Simulation summary

PBEsol predicts that TaWZr (Imma) has a ρ of 13.59 g/cm³, an avg. NN distance rNN of 2.818 Å, a lattice parameter along the a axis of 5.264 Å, a b-axis lattice constant of 5.546 Å, a cell length c of 7.637 Å and a mean bond length at the Zr site for 6-fold coordination of 2.725 Å.